## bare β-Mo2N(001), ordered monolayer of the carboxylic acid C5H10O2 (R-COOH → RCOO* + ½ H2, R = butyl), 3.69 molecules per nm², 2 per cell
optB88-vdW on rev-vdW-DF2 geometries results
remark: not checked against measurements; r2SCAN+rVV10's magnetism here may be an artefact; the uncoated surface has a lower, rebuilt form
SAM formation energy per molecule vs the unfunctionalized surface and gas-phase precursor (negative if exothermic): -2.95 eV

## tantalum diboride (space group P6/mmm), ruthenium diffusion by exchange with a vacancy, on Ta's site, paired with a vacancy of Ta
PBEsol on r2SCAN geometries results
remark: not checked against measurements
solute–vacancy binding energy (positive = attractive): -0.02 eV

## In-Ga-O in the amorphous phase (In:Ga at. ratio 3:1), In atom (bonded to 6 O; to 7 O without the defect; 2.42 Å from the defect) at an O vacancy (charge 0; the missing O was bonded to 4 In; nearest metals In at 1.8 Å, In at 2.0 Å, In at 2.4 Å, In at 2.6 Å and In at 3.3 Å)
LAK on r2SCAN geometries results
remark: such values missed their lab check, which had only other elements; a learned potential made the glass; it may ionize in a larger cell
indium-115 quadrupolar coupling C_Q: -181 MHz

## alpha-quartz SiO2 (space group P3221), F on O's site next to Mg on Si's site, net spin 1 μB at charge +2 and 0 μB at charge +1
DFT-HSE06 results
remark: it has rearranged away from the named sites; such energies were too low in their lab check
vertical emission energy for radiative electron capture at charge state +2: 5.66 eV
E_abs for hole photoemission to the valence band from q = +2 (vertical): 2.16 eV

## diamond-cubic germanium (space group Fd-3m), In_Ge-F_i pair, at the measured lattice, charge 0, C1 but nearly Cs symmetry, local vibrational mode: the 2nd highest of 2
DFT-PBEsol results
remark: the cell may be too small
harmonic frequency calculated in the 64-atom host supercell with one k-point: 300 1/cm

## reaction Ru(Me-amd)2(CO)2* + O* → Ru(Me-amd)(CO)2* + CH3NC(CH3)(O)NCH3* on Ru(0001), Me-amd: N,N'-dimethylacetamidinate
harmonic transition-state theory on RPBE//rev-vdW-DF2 results
remark: the saddle is only one stage's, and another may be higher; the barrier may be far too high, as the path may not begin at the reactant's lowest pose; DFT didn't follow the whole path
log₁₀(k1/s⁻¹), forward step, per site with θ = 1 for each adsorbed reactant, T = 200 °C: -9.7
log₁₀(k1/s⁻¹), forward step, per site with θ = 1 for each adsorbed reactant, T = 300 °C: -5.8
log₁₀(k1/s⁻¹), forward step, per site with θ = 1 for each adsorbed reactant, T = 400 °C: -3.0

## hydroxylated hexagonal La2O3(0001) with a surface OH concentration of 10.0 × 10¹⁴ cm⁻², surface O atom (bonded to 5 La; 3.3 Å below the adsorbate-free surface's top heavy atom) beside the adsorbed product of the step O-H* + AlCl3 → O-AlCl2* + HCl, coverage 0.83 per nm²
r2SCAN ΔSCF on r2SCAN+rVV10 geometries results
remark: its lab check passed, but had no case like this; one of several forms of this termination; the surface is metastable, as it has a lower form; the substrate's O line converged slowly; the product may have lower forms; a little less sure, as it converged slowly
ΔEB(O 1s) relative to the substrate line: -0.47 eV
O 1s core-level shift from the substrate line (final-state part only): -0.15 eV

## GaN (space group P63mc), recoiling Ga atom, wurtzite structure, bonded to 4 N, 192-atom cell at 0 K, kicked along [-0.73 1 -0.27 -0.28], 43° from pointing at a bonded neighbour, on a line that passes 1.0 Å from the N atom 3.6 Å ahead, one trajectory after a recoil of 61.6 eV
RPBE on r2SCAN geometries results
remark: not checked against measurements
maximum potential energy along the trajectory relative to the perfect crystal: 44.99 eV

## magnesium zinc selenide (MgZn7Se8) (space group F-43m), point defect Ir_Zn, an ordered alloy, on the 4b site with 4 Se neighbours at a mean 2.47 Å, in the growth that favours it most, with chemical potentials relative to the elements of 0 eV for Ir and -1.08 eV for Zn
r2SCAN with HSE06 band edges results
remark: not checked against measurements
formation energy at the VBM for charge state +3: 1.33 eV
formation energy at the VBM for charge state +2: 1.24 eV
formation energy at the VBM for charge state +1: 1.63 eV
formation energy at the VBM for charge state 0: 2.47 eV
formation energy at the VBM for charge state -1: 4.73 eV
formation energy at the VBM for charge state -2: 7.95 eV

## Ga-Zn-O in the amorphous phase (Ga:Zn at. ratio 5:1), O atom (bonded to 1 Ga and 2 Zn; 2.65 Å from the defect) at interstitial H (charge -1; as H on metal; nearest metals Zn at 1.6 Å, Ga at 1.7 Å, Ga at 3.0 Å, Ga at 3.1 Å and Ga at 3.6 Å)
LAK on r2SCAN geometries results
remark: such values missed their lab check; a learned potential made the glass; usually not the lowest form at this charge; the sign means little, as η is near 1
electric quadrupole coupling constant C_Q of the O-17 nucleus: 4.88 MHz

## platinum dialuminide (space group Fm-3m), gold diffusion by exchange with a vacancy, on Al's site, paired with a vacancy of Al, rich limits set by the pure elements or spontaneous vacancies, ignoring other compounds
PBEsol on r2SCAN geometries results
remark: the same calculation in r2SCAN missed its lab check; an upper bound; diffusion in real samples may be far faster
Q with thermal equilibrium vacancies (Pt-rich limit): 2.02 eV
Q with thermal equilibrium vacancies (Al-rich limit): 3.32 eV

## additional gold atom in the amorphous Ru72B28 matrix, relaxed from the largest voids, mean over sites
PBEsol on r2SCAN geometries results
remark: not checked against measurements; a learned potential made the glass
solution energy with respect to elemental bulk Au: 1.87 eV

## surface-hydroxylated m-HfO2(-111), θ(terminal OH) = 2.3 nm⁻², θ(bridging OH) = 2.3 nm⁻², etch step *Hf + *OH + HF(g) + HF(g) → *Hf-F + HF(g) + H2O(g) (HF turning OH into H2O, with a second HF as the proton's relay), 1.31 nm² cell
rev-vdW-DF2//r2SCAN+rVV10 results
remark: not checked against measurements; a better way to the gas may need less; no saddle was found
overall barrier height with desorption, max(Ej − Ei) for state j after state i: 2.17 eV

## 3C-silicon carbide, point defect Co_C, charge +2, 1 unpaired electron, Co relaxed off the site, like an interstitial beside a vacancy, no free-carrier scattering, 1e20 defects/cm³
r2SCAN + T-matrix and Boltzmann transport results
remark: this method missed its lab check on dopants that give free carriers; the defect's scattering is probably a little low; leaves out scattering by the defect's spin or reorientation; may not be converged in the phonon mesh; rough, as a distortion around the defect is nearly unstable
κL reduction at 300 K: 73 %
increase in thermal resistivity at 300 K: 5.4 m K/kW

## germanium–germanium bond cleavage of GeH(GeH3)2–GeH3 by acid hydrolysis with H3O⁺ in water, modelling germanium, 3 further explicit waters, etchant at 1 mol/L, dissociative path
r2SCAN-D4/SMD//B3LYP-D4 results
remark: this method missed its lab check; the change with temperature is unreliable; ωB97M-V's barriers for Ge and SiGe are far above those from measured etch rates
log10 of the reaction rate per bond in 1/s from the Eyring equation at 80 °C with 1 M etchant: -15.5
log10 of the reaction rate per bond in 1/s from the Eyring equation at 160 °C with 1 M etchant: -11.9

## HZO (space group Pc), point defect Ti_Hf, net spin 0 μB at charge 0 and 1 μB at charge -1
DD-r2SCAN results
remark: such values missed their lab check
vertical emission energy for radiative electron capture at charge state 0: 1.20 eV
vertical photoionization energy for electron emission from charge state -1: 3.46 eV